DFT results

| Crystal | System | Method | Remark | Result |
|---|---|---|---|---|
| dissociation of adsorbed H<sub>2</sub> into 2 adsorbed H atoms on Ir(211) at an EtCp coverage of 2.2 nm⁻² | 1.82 nm² cell | harmonic transition-state theory on optB88-vdW//rev-vdW-DF2 | the same calculation in rev-vdW-DF2 missed its lab check on clean surfaces' barriers; any barrier to entering the layer is left out; the saddle is mainly another motion than the bond's breaking | log10 of the reaction probability per collision from the gas (300 °C, if the layer doesn't block it) -1.5 |
| reaction CH<sub>3</sub>CH<sub>2</sub>I* → C<sub>2</sub>H<sub>5</sub>* + I* on Ru(0001) precovered with 4.9 C<sub>2</sub>H<sub>5</sub> per nm² | 1.02 nm² cell | harmonic transition-state theory on optB88-vdW//rev-vdW-DF2 | the same calculation in rev-vdW-DF2 missed its lab check on clean surfaces' barriers; the layer has a lower arrangement that the search missed; the program warned about an electronic state; the search may have missed a lower arrangement of the layer; any barrier to entering the layer is left out | log10 of the reaction probability per collision from the gas (300 °C, if the layer doesn't block it) 0.0 |
| adsorbed HCOOH splitting into adsorbed HCO and OH on Mo(110) predosed with 2.3 (Cp) per nm² | 1.75 nm² cell | harmonic transition-state theory on rev-vdW-DF2 | this method missed its lab check on clean surfaces' barriers; any barrier to entering the layer is left out | log10 of the reaction probability per collision from the gas (300 °C, if the layer doesn't block it) 0.0 |
| reaction Rh(cod)(Cp)* → Rh(cyclo[CH2CH2CHCHCH2CHCHCH])(Cp)* + H* on Rh(211) precovered with 7.9 O per nm² | 1.78 nm² cell, cod: 1,5-cyclooctadiene | harmonic transition-state theory on optB88-vdW//rev-vdW-DF2 | the same calculation in rev-vdW-DF2 missed its lab check on clean surfaces' barriers; the barrier may be too high, as the path starts above the reactants' lowest state; the layer rearranges into a higher form than its reference, and a lower one may exist; may be too fast, as any rise to the separated fragments isn't counted | log10 of the reaction probability per collision from the gas (300 °C, if the layer doesn't block it) -5.7 |
| reaction Co(iPr-dad)2* → Co(iPr-dad)* + iPr-dad* on Co/Si-terminated CoSi(100) precovered with 0.6 iPr-dad per nm² | 1.56 nm² cell, iPr-dad: 1,4-diisopropyl-1,4-diazabutadiene | harmonic transition-state theory on optB88-vdW//rev-vdW-DF2 | the same calculation in rev-vdW-DF2 missed its lab check on clean surfaces' barriers; close to its periodic image, so may depend on the cell's size; a lower path may have been missed; any barrier to entering the layer is left out; only an estimate, as no saddle converged; may be too fast, as any rise to the separated fragments isn't counted | log10 of the reaction probability per collision from the gas (300 °C, if the layer doesn't block it) -6.7 |
| reaction SiH3N(CH3)2* → N(CH3)2* + SiH3* on Si-terminated TaSi2(10-12) precovered with 3.9 N(CH3)2 per nm² | 1.53 nm² cell | harmonic transition-state theory on RPBE//rev-vdW-DF2 | the barrier may be far too high, as the path may not begin at the reactant's lowest pose; the layer rearranges into a higher form than its reference, and a lower one may exist; a lower path, on which other bonds change too, may exist; may be too fast, as any rise to the separated fragments isn't counted | log10 of the reaction probability per collision from the gas (300 °C, if the layer doesn't block it) -26.4 |
| reaction Sc(Me-amd)3* → Sc(Me-amd)2* + Me-amd* on Al/Sc-terminated Al3Sc(111) precovered with 3.4 C2H5 per nm² | 2.03 nm² cell, Me-amd: N,N'-dimethylacetamidinate | harmonic transition-state theory on RPBE//rev-vdW-DF2 | the saddle has no imaginary mode on a rigid slab; may be too fast, as any rise to the separated fragments isn't counted | log10 of the reaction probability per collision from the gas (300 °C, if the layer doesn't block it) -40.9 |
| *AlH(CH<sub>3</sub>)<sub>2</sub> → *AlH(CH<sub>3</sub>) + *CH<sub>3</sub> on NiAl(110) (Al/Ni-terminated, Ni precoverage 22.4 nm⁻²) | 0.94 nm² cell | harmonic transition-state theory on r2SCAN+rVV10//rev-vdW-DF2 | the same calculation in rev-vdW-DF2 missed its lab check on clean surfaces' barriers; the surface itself rearranges; may include the slab's own magnetism | log10 of the reaction probability per collision from the gas (300 °C) 0.0 |
| the reaction Si2H6* → SiH3SiH2* + H* on Si-terminated tetragonal MoSi2(112) precovered with 9.7 CO per nm² | 1.24 nm² cell | harmonic transition-state theory on RPBE//rev-vdW-DF2 | the layer has a lower arrangement that the search missed; the surface itself rearranges; the layer rearranges into a higher form than its reference, and a lower one may exist; may include a further rebuilding of the surface; a lower path may have been missed; any barrier to entering the layer is left out | log10 of the reaction probability per collision from the gas (300 °C, if the layer doesn't block it) -30.1 |
| the reaction SiH3CH3* → CH3* + SiH3* on Si-terminated CoSi2(111) precovered with 2.7 Me-amd per nm² | 1.49 nm² cell, Me-amd: N,N'-dimethylacetamidinate | harmonic transition-state theory on optB88-vdW//rev-vdW-DF2 | the same calculation in rev-vdW-DF2 missed its lab check on clean surfaces' barriers; the layer has a lower arrangement that the search missed; counts from the reactant's rearranged layer; the top may be too high, as its layer is in a higher form than the reactant's; the barrier may be too low, as DFT didn't follow the whole path | log10 of the reaction probability per collision from the gas (300 °C, if the layer doesn't block it) -16.1 |
| the reaction NiCp(NO)* → Ni(Cp)* + NO* on Ni/Si-terminated NiSi(111) precovered with 2.6 N(CH3)2 per nm² | 1.16 nm² cell | harmonic transition-state theory on r2SCAN+rVV10//rev-vdW-DF2 | the same calculation in rev-vdW-DF2 missed its lab check on clean surfaces' barriers; the layer rearranges into a higher form than its reference, and a lower one may exist; may be too fast, as any rise to the separated fragments isn't counted | log10 of the reaction probability per collision from the gas (300 °C, if the layer doesn't block it) 0.0 |
| *Al(C<sub>2</sub>H<sub>5</sub>)<sub>3</sub> → *Al(C<sub>2</sub>H<sub>5</sub>)<sub>2</sub> + *C<sub>2</sub>H<sub>5</sub> on IrAl(110) (Al/Ir-terminated, Ir precoverage 15.6 nm⁻²) | 1.02 nm² cell | harmonic transition-state theory on optB88-vdW//rev-vdW-DF2 | the same calculation in rev-vdW-DF2 missed its lab check on clean surfaces' barriers; no saddle, as the path falls straight to the products; may be too fast, as any rise to the separated fragments isn't counted | log10 of the reaction probability per collision from the gas (300 °C) 0.0 |